Calculated properties

| compound | space group | system | method | remark | result | experimental value |
|---|---|---|---|---|---|---|
| FeCo₂ | P6̄m2 | -2.4% (0001) biaxial strain | PBEsol | doubtful | volume 9.7 Å³ per atom | - |
| W4MoN5 | P-6m2 | - | LAK | - | calculated band gap 0.00 eV | - |
| Na₂MgGeO₄ | Pmm2 | - | SCAN | doubtful: it includes the strain energy of another functional's geometry | formation energy -2.07 eV per atom | - |
| LiSbS₂ | C2/c | +1.6% strain applied along the [010] axis | SevenNet-0 (machine-learned potential) | - | energy relative to the unstrained cell 0.763 meV/atom; uniaxial stress, positive in tension 0.453 GPa | - |
| Li₂FeCoO₄ | R3̄m | - | PBEsol | doubtful: the cells may be in different spin or electronic states, so their differences needn't come from the stated change | formation energy -1.59 eV per atom | - |
| RhCoAl₂ | P4/mmm | +0.75% strain applied along the [100] axis | MACE-MPA-0 (machine-learned potential) | - | energy relative to the unstrained cell 0.630 meV/atom; uniaxial stress, positive in tension 2.123 GPa | - |
| AgSb₂Au | Cmmm | at 3 GPa | LDA | - | volume 20.8 Å³ per atom | - |
| galena (PbS) | Fm3̄m | - | GW (G₀W₀@PBE) | - | calculated smallest direct gap 0.599 eV | smallest direct gap = 0.41 eV (rocksalt, 300 K, direct) |